Simulation summary

Task: estimate the PBE result for NbV2O6 (P-3m1) (in the NbZr2O6 lattice).
Answer: mean nearest-neighbor separation 2.079 angstrom and average of the 8 shortest interatomic distances from the V site 2.228 angstrom

Task: estimate the PBEsol result for alpha-germanium(II) telluride ((0001) in-plane biaxial strain of +2%, no out-of-plane cell relaxation).
Answer: mean nearest-neighbor separation 2.858 angstrom, shortest Te–neighbor distance in the first coordination shell 2.858 angstrom and maximum first-shell bond length around tellurium 3.160 angstrom

Q: What does PBE give for ZrTiGe2 (R-3m) (under uniaxial strain of +1.6% in the [0001] direction, other dimensions fixed)?
A: The mean nearest-neighbor separation is 2.655 angstrom, the shortest Ti–neighbor distance in the first coordination shell is 2.625 angstrom and the maximum first-shell bond length around titanium is 2.625 angstrom.

Task: estimate the PBE result for Cu2MnGaSe4 (I-4) ((001) in-plane biaxial strain of +1.6%, no out-of-plane cell relaxation).
Answer: mean nearest-neighbor separation 2.460 angstrom, shortest Cu–neighbor distance in the first coordination shell 2.448 angstrom and maximum first-shell bond length around copper 2.455 angstrom

Q: What does PBE give for AgCuCl2 (P3m1) ((0001) in-plane biaxial strain of +2.4%, no out-of-plane cell relaxation)?
A: The mean nearest-neighbor separation is 2.428 angstrom, the shortest Cl–neighbor distance in the first coordination shell is 2.337 angstrom and the maximum first-shell bond length around chlorine is 2.599 angstrom.

Q: What does PBE give for Li2BiPF12 (P-1) (in the Li2BiAsF12 lattice)?
A: The mean nearest-neighbor separation is 1.856 angstrom and the average of the 6 shortest interatomic distances from the P site is 1.642 angstrom.

Task: estimate the PBEsol result for Ta3CN2 (Amm2) (under uniaxial strain of +2.4% in the [100] direction, other dimensions fixed).
Answer: mean nearest-neighbor separation 2.095 angstrom, shortest Ta–neighbor distance in the first coordination shell 2.037 angstrom and maximum first-shell bond length around tantalum 2.197 angstrom

Q: What does PBEsol give for Li2TaNbO6 (C2) (under uniaxial strain of +3% in the [001] direction, other dimensions fixed)?
A: The mean nearest-neighbor separation is 1.976 angstrom, the shortest O–neighbor distance in the first coordination shell is 1.953 angstrom and the maximum first-shell bond length around oxygen is 2.150 angstrom.

Q: What does PBEsol give for a sheet of TiSnSe4 (-1.5% biaxial strain in its plane)?
A: The mean nearest-neighbor separation is 2.571 angstrom, the thickness between the outermost atoms is 3.194 angstrom, the shortest Se–neighbor distance in the first coordination shell is 2.548 angstrom and the maximum first-shell bond length around selenium is 2.717 angstrom.

Task: estimate the PBEsol result for LiWO3 (R-3c) (in the LiOsO3 lattice).
Answer: mean nearest-neighbor separation 1.927 angstrom and average of the 6 shortest interatomic distances from the W site 1.923 angstrom

Task: estimate the rev-vdW-DF2 result for palladous chloride (PdCl2) (C2/m) (in the CuCl2 lattice).
Answer: mean nearest-neighbor separation 2.311 angstrom and average of the 4 shortest interatomic distances from the Pd site 2.311 angstrom

Task: estimate the PBE result for W4MoN5 (Amm2) (under uniaxial strain of +2% in the [010] direction, other dimensions fixed).
Answer: mean nearest-neighbor separation 2.199 angstrom, shortest Mo–neighbor distance in the first coordination shell 2.221 angstrom and maximum first-shell bond length around molybdenum 2.245 angstrom

Q: What does PBE give for CoNiSi2As2 (R3m) (sheared by +2.4% between the [1-100] and [11-20] axes)?
A: The mean nearest-neighbor separation is 2.385 angstrom, the shortest Si–neighbor distance in the first coordination shell is 2.336 angstrom and the maximum first-shell bond length around silicon is 2.917 angstrom.

Q: What does PBEsol give for GeSiO4 (Pmn21) (+3% shear strain between [001] and [100])?
A: The mean nearest-neighbor separation is 1.803 angstrom, the shortest Si–neighbor distance in the first coordination shell is 1.775 angstrom and the maximum first-shell bond length around silicon is 1.833 angstrom.

Task: estimate the LDA result for TaVSi4 (P2) ((100) in-plane biaxial strain of +2%, no out-of-plane cell relaxation).
Answer: mean nearest-neighbor separation 2.528 angstrom, shortest Si–neighbor distance in the first coordination shell 2.482 angstrom and maximum first-shell bond length around silicon 3.278 angstrom

Q: What does PBEsol give for Mo2Co2NiSi4 (P3m1) ((0001) in-plane biaxial strain of +3%, no out-of-plane cell relaxation)?
A: The mean nearest-neighbor separation is 2.357 angstrom, the shortest Si–neighbor distance in the first coordination shell is 2.312 angstrom and the maximum first-shell bond length around silicon is 2.805 angstrom.